Q: What does SevenNet-l3i5 (machine-learned potential) give for AgPO3 (space group R3m)?
A: The enthalpy of formation is -1.25 eV atom⁻¹.

Task: estimate the PBE result for Hf2GeSiO8 (space group I-4) (remark: doubtful: it includes the strain energy of another functional's geometry).
Answer: enthalpy of formation -2.93 eV atom⁻¹

Task: estimate the optB88-vdW result for Ti2SrBaO6 (space group Fm-3m).
Answer: enthalpy of formation -3.60 eV atom⁻¹

Task: estimate the PET-OMat-S (machine-learned potential) result for VPbGe2 (space group P3m1).
Answer: enthalpy of formation 0.24 eV atom⁻¹